Computed values

1. C14H4S12 (P2_1, monoclinic): LDA (remark: doubtful: it includes the strain energy of another functional's geometry) E_f 0.29 eV per atom
2. W8Pt (I4/mmm): r2SCAN+rVV10 E_f 0.11 eV per atom
3. Fe9Co2Pt (P4/mmm, tetragonal): EAM (force field) lowest optical-branch frequency at the BZ center (negative for an imaginary mode) 99.46 1/cm
4. scheelite SrWO4, (110) plane strained biaxially by -2.4%: PBEsol elastic strain energy 7.454 meV atom⁻¹, mean in-plane normal stress in the tension-positive convention -2.688 GPa
5. ordered Mn2FeGe0.5Si0.5 (P-4m2, tetragonal): MACE-MPA-0 (machine-learned potential) average volume per atom 11.3 Å³ per atom
6. ordered ScW0.5Mo0.5 (P4mm, tetragonal): WC average volume per atom 19.1 Å³ per atom
7. SrCaO2 (R-3m), -2% biaxial strain in the (0001) plane: r2SCANh computed smallest direct gap 4.908 eV
8. ordered In1.5Ga0.5Ge2O7 (R-3m, rhombohedral): r2SCAN harmonic average of the effective mass of holes over crystal directions 2.324 m_e
9. MoVSeTe3 (P3m1, trigonal): SOGGA mean density of states in a window of roughly ±0.4 eV centred on E_F 0.437 states/eV per atom, DOS spin polarization near E_F -15.47 %, highest spin moment of any atom 0.904 μ_B
10. VCu (P4/mmm, tetragonal): r2SCAN C13 168.5 GPa, C33 237.3 GPa, C44 121.4 GPa, Poisson's ratio from the Hill-averaged bulk and shear moduli 0.359, polycrystalline longitudinal sound velocity 5.756 km/s, isotropic aggregate V_S 2.695 km/s
11. PdAl2 (Fm-3m, cubic), (110) plane strained biaxially by -1.5%: optB88-vdW mean density of states in a window of roughly ±0.2 eV centred on E_F 0.385 states/eV per atom, ⟨v_F⟩ 10.46 10⁵ m/s
12. Lu3SbO3 (C2/m, monoclinic): PBEsol ρ 9.713 g/cc, avg. NN distance r_NN 2.287 Å, cell length a 12.68 Å, b lattice parameter 3.740 Å, c-axis length 11.38 Å, angle between the a and c axes of the conventional cell 118.3 deg
13. CeAs5 (P2_1/m, monoclinic), lattice fixed to that of CeP5: PBEsol avg. NN distance r_NN 2.484 Å, first-shell ⟨d⟩ at the As site 2.435 Å
14. ScAg5 (C2/m, monoclinic), (010) plane strained biaxially by -1%: PBEsol average volume per atom 17.2 Å³ per atom
15. ZrRuFeSn (P4_2/mmc, tetragonal): PBEsol average volume per atom 15.6 Å³ per atom
16. RuNi2Pt2Pd (P4/mmm, tetragonal), (001) plane strained biaxially by +2%: r2SCAN (remark: doubtful) total magnetic moment per atom 0.23 μB/atom
17. IrAsF6 (R-3, rhombohedral): PBEsol average volume per atom 13.4 Å³ per atom
18. TaSi5CGe5 (P3m1, trigonal): PBEsol average volume per atom 19.6 Å³ per atom
19. ordered In0.5Ga0.5Bi (R3m, rhombohedral): GAM mean density of states in a window of roughly ±0.4 eV centred on E_F 0.142 states/eV per atom
20. Mg2HgZnTe4 (Cm): vdW-DF-cx average volume per atom 33.2 Å³ per atom
21. Lu5TiZn6 (Immm, orthorhombic): r2SCAN ρ 9.188 g/cc, avg. NN distance r_NN 2.898 Å, cell length a 4.828 Å, b lattice parameter 6.800 Å, c-axis length 14.48 Å, average of the 14 shortest interatomic distances from the Lu site 3.157 Å
22. TaCoIrNi (Pmmm): OFR2 (remark: doubtful: it includes the strain energy of another functional's geometry) E_f -0.44 eV per atom
23. RuSi (Fm-3m, cubic): LDA mean density of states in a window of roughly ±0.2 eV centred on E_F 0.410 states/eV per atom
24. CrPt (Pmma, orthorhombic), (001) plane strained biaxially by -2%: r2SCAN average volume per atom 14.1 Å³ per atom